With r2SCAN+rVV10, we obtain for W incorporated on the Re sublattice (WRe) in BaSrLiReO₆ (F-43m) (substituted fraction x = 1/4) (remark: doubtful: it includes the strain energy of another functional's geometry) a substitution energy E_sub of -0.75 eV. Calculations on Mn incorporated on the Ga sublattice (MnGa) (site 3 of 4) in indium gallium nitride InGa₂N₃ (P3m1) (substituted fraction x = 1/12) with GGA-PBEsol (remark: doubtful) yield a substitution energy E_sub of 1.72 eV. With SevenNet-l3i5 (machine-learned potential), we obtain for S incorporated on the N sublattice (SN) (next to 3 La and 3 Y) in lanthanum yttrium nitride LaY₂N₃ (P-3m1) (substituted fraction x = 1/12) a substitution energy E_sub of -0.65 eV. With r²SCAN, we obtain for Cd incorporated on the In sublattice (CdIn) in indium sulfide InS (Pnnm) (substituted fraction x = 1/16) a substitution energy E_sub of 1.28 eV. With GGA-PBE, we obtain for Ga incorporated on the Mn sublattice (GaMn) in manganese sulfide MnS (I-4m2) (substituted fraction x = 1/16) a substitution energy E_sub of 0.73 eV. With PET-OMat-S (machine-learned potential), we obtain for Sn incorporated on the Cd sublattice (SnCd) in magnesium cadmium zinc oxide MgCdZn₂O₄ (Amm2) (substituted fraction x = 1/4) a substitution energy E_sub of -0.11 eV. Calculations on C incorporated on the N sublattice (CN) in titanium nitride TiN (substituted fraction x = 1/16) with GGA-PBEsol yield a substitution energy E_sub of 1.79 eV. With GGA-PBE, we obtain for K incorporated on the Ba sublattice (KBa) in barium strontium titanium oxide BaSrTi₂O₆ (Cm) (substituted fraction x = 1/4) (remark: doubtful: it includes the strain energy of another functional's geometry) a substitution energy E_sub of 3.98 eV. Calculations on Ag incorporated on the Pb sublattice (AgPb) (site 2 of 2) in lead cadmium tin telluride Pb₄CdSnTe₆ (P-3m1) (substituted fraction x = 1/12) with r²SCAN (remark: doubtful: it includes the strain energy of another functional's geometry) yield a substitution energy E_sub of 1.31 eV. Calculations on Si substituting for Al (site 2 of 2) in InGaAl2O6 (R3) (1 in 8) with vdW-DF-C09 (remark: doubtful: it includes the strain energy of another functional's geometry) yield a substitution energy E_sub of 2.84 eV. Calculations on Cl substituting for S (site 2 of 5) in a sheet of Hf2Zr3S10 (1 in 20) with r2SCAN+D3(BJ)-ATM (remark: doubtful: it includes the strain energy of another functional's geometry) yield a substitution energy E_sub of -0.21 eV. With PET-OMat-S (machine-learned potential), we obtain for As incorporated on the Si sublattice (AsSi) in yttrium aluminum silicide Y₂AlSi₂ (C2/m) (substituted fraction x = 1/14) a substitution energy E_sub of -0.53 eV.